First-principles data

Crystal	Symmetry	Case	Method	Remark	Total (electronic + ionic) dielectric constant	experiment
Ga2Se3	I41md	+1.2% biaxial strain parallel to (001)	DFT-PBEsol	-	8.9	-
Mg3V2O8	Cmce	+0.5% biaxial strain parallel to (001)	DFT-r2SCAN	-	9.1	unstrained Mg3V2O8 (orthorhombic, Cmce): static permittivity = 9.1 (ceramic, at microwave frequency)
Ag2AuTlTiTe4	P-42m	-	DFT-PBEsol	doubtful	11.7	-
InMoO4F	C2/m	at 3 GPa	DFT-r2SCAN	-	6.9	-
Al2O3	C2/m	-	DFT-PBEsol	-	25.7	Al2O3 (hexagonal, R-3c): static permittivity = 9.4
CsLiSO4	F-43m	on the lattice of CsLiSeO4	DFT-PBEsol	-	11.1	-
KScSeTe	R3m	-	DFT-PBEsol	-	16.3	-
SrMgO2	P4/nmm	fixed BaMgO2 cell	DFT-PBEsol	-	70.0	-
LaBi2O4Br	P4/mmm	-0.8% [100] uniaxial strain	DFT-r2SCAN	-	31.6	-
wolframite-type InVO4	P2/c	-3% biaxial strain parallel to (001)	DFT-r2SCAN	-	37.2	-
LiInSn2O6	R3	-	DFT-PBEsol	-	13.6	-
Mg2GeO4	Cmc21	at 5 GPa	r2SCAN+D3(BJ)	-	15.4	-
HfZr2SiC4	P3m1	-	DFT-r2SCAN	doubtful	18.9	-
orthorhombic LaScO3	Pnma	+1.6% biaxial strain in the (001) plane, other dimensions held	DFT-r2SCAN	-	33.9	unstrained LaScO3 (Pnma): static permittivity = 30 (298 K)
K3NaCl4	Cmmm	-	DFT-r2SCAN	-	5.7	-
Ca2V2O7	P-1	+2% biaxial strain in the (001) plane, other dimensions held	DFT-r2SCAN	-	18.1	-
CsNbO3	R3m	-	DFT-PBEsol	-	13.4	-
Sr4As2ClBr	P2/m	+2% (100) biaxial strain, out-of-plane dimension fixed	DFT-PBEsol	doubtful	17.4	-
RbNaMg2As2	P4mm	-	DFT-PBEsol	doubtful	15.0	-
Cs2Y2S3Te	P3m1	-4.5% biaxial strain in the (0001) plane	DFT-r2SCAN	-	11.7	-
SrZrSi2O7	Cmcm	-	DFT-PBEsol	-	10.8	-
Sr6ZrO8	Fm-3m	+4.5% uniaxial strain along [111], other dimensions held	DFT-r2SCAN	-	16.4	-
Na3Ba2CaP2As	Amm2	-	DFT-PBEsol	doubtful	21.8	-
RbMgTlF4	I4mm	-2.4% biaxial strain in the (001) plane	r2SCAN+D4	-	11.7	-